## Pd3AlPb2Br2 in Imm2, No. 44
optB88-vdW results
remark: doubtful: the k-mesh, or the interpolation on it, may be too coarse
density of states within about 0.2 eV of the Fermi level: 0.360 states/eV per atom

## Hf4PtSi3 in Pm, No. 6
DFT (PBEsol) results
density of states within about 0.2 eV of the Fermi level: 0.581 states/eV per atom

## PbGeBiAs in R3m, No. 160, +0.75% (10-10) biaxial strain
DFT (LDA) results
density of states within about 0.2 eV of the Fermi level: 0.333 states/eV per atom
mean Fermi velocity: 10.37 10⁵ m/s
energy relative to the unstrained cell: 1.017 meV/atom
mean in-plane stress, positive in tension: 0.776 GPa

## bcc Ag
DFT (LDA) results
density of states within about 0.2 eV of the Fermi level: 0.271 states/eV per atom
mean Fermi velocity: 13.96 10⁵ m/s

## GaBNSb in R3m, at 12 GPa
DFT (PBEsol) results
density of states within about 0.2 eV of the Fermi level: 0.148 states/eV per atom

## MoAs in I41md, No. 109
DFT (PBEsol) results
density of states within about 0.2 eV of the Fermi level: 0.704 states/eV per atom
mean Fermi velocity: 3.466 10⁵ m/s

## MnFePtCo in P4mm, No. 99, -4.5% axial strain in the [001] direction
DFT (PBEsol) results
density of states within about 0.2 eV of the Fermi level: 0.739 states/eV per atom
spin polarisation near the Fermi level: -53.79 %
largest spin moment on one atom: 3.413 μB

## CdSnP2 in R3m, No. 160, -1.6% axial strain in the [1-100] direction
DFT (PBEsol) results
density of states within about 0.2 eV of the Fermi level: 0.134 states/eV per atom
energy relative to the unstrained cell: 1.012 meV/atom
uniaxial stress, positive in tension: -0.750 GPa

## HgZn2Pb in F-43m, No. 216
DFT (PBEsol) results
density of states within about 0.2 eV of the Fermi level: 0.405 states/eV per atom
mean Fermi velocity: 11.06 10⁵ m/s

## Bi2RuFeO6 in R3, No. 146
DFT (PBEsol) results
density of states within about 0.2 eV of the Fermi level: 0.703 states/eV per atom
spin polarisation near the Fermi level: 30.68 %
largest spin moment on one atom: 3.662 μB

## AgCuAl2 in P-6m2, No. 187
AM05 results
density of states within about 0.2 eV of the Fermi level: 0.237 states/eV per atom
mean Fermi velocity: 8.834 10⁵ m/s

## Au4NBr in I-4m2, No. 119
DFT (PBEsol) results
density of states within about 0.2 eV of the Fermi level: 0.196 states/eV per atom